Computed values

PtAl (space group P213) by r2SCAN (remark: not checked against measurements) → area-normalized bulk ballistic conductance G<sub>bal</sub>/A along [001] at 300 K 0.202 ×10¹⁵ S/m²
tungsten disilicide (space group I4/mmm, No. 139) by RPBE on rescaled r2SCAN geometries (remark: not checked against measurements) → area-normalized bulk ballistic conductance G<sub>bal</sub>/A along [100] at 300 K 0.131 ×10¹⁵ S/m²
ruthenium silicide (Ru<sub>2</sub>Si) (space group Pnma, No. 62) by PBEsol on rescaled r2SCAN geometries (remark: not checked against measurements) → area-normalized bulk ballistic conductance G<sub>bal</sub>/A along [001] at 300 K 0.547 ×10¹⁵ S/m²
niobium (space group Im-3m, No. 229) by r2SCAN (remark: not checked against measurements) → area-normalized bulk ballistic conductance G<sub>bal</sub>/A along [10-1] at 300 K 1.85 ×10¹⁵ S/m²
iridium (space group Fm-3m, No. 225) by r2SCAN (remark: not checked against measurements) → area-normalized bulk ballistic conductance G<sub>bal</sub>/A along [1-21] at 300 K 1.99 ×10¹⁵ S/m²
nickel monoaluminide (space group Pm-3m, No. 221) by r2SCAN (remark: not checked against measurements) → area-normalized bulk ballistic conductance G<sub>bal</sub>/A along [100] at 300 K 0.988 ×10¹⁵ S/m²
iridium monosilicide (space group Pnma, No. 62) by r2SCAN (remark: not checked against measurements) → area-normalized bulk ballistic conductance G<sub>bal</sub>/A along [100] at 300 K 0.188 ×10¹⁵ S/m²
molybdenum disilicide (space group I4/mmm, No. 139) by PBEsol + non-self-consistent spin-orbit coupling on rescaled r2SCAN geometries (remark: not checked against measurements) → area-normalized bulk ballistic conductance G<sub>bal</sub>/A along [010] at 300 K 0.117 ×10¹⁵ S/m²
tantalum disilicide (space group P6<sub>2</sub>22, No. 180) by PBEsol + non-self-consistent spin-orbit coupling on rescaled r2SCAN geometries (remark: not checked against measurements) → area-normalized bulk ballistic conductance G<sub>bal</sub>/A along [2-1-10] at 300 K 0.372 ×10¹⁵ S/m²
rhodium (space group Fm-3m, No. 225) by RPBE on rescaled r2SCAN geometries (remark: not checked against measurements) → area-normalized bulk ballistic conductance G<sub>bal</sub>/A along [001] at 300 K 2.33 ×10¹⁵ S/m²
Au (space group Fm-3m) by PBEsol on rescaled r2SCAN geometries (remark: not checked against measurements) → area-normalized bulk ballistic conductance G<sub>bal</sub>/A along [001] at 300 K 0.883 ×10¹⁵ S/m²
copper dialuminide (space group I4/mcm, No. 140) by PBEsol on rescaled r2SCAN geometries (remark: not checked against measurements) → area-normalized bulk ballistic conductance G<sub>bal</sub>/A along [100] at 300 K 0.954 ×10¹⁵ S/m²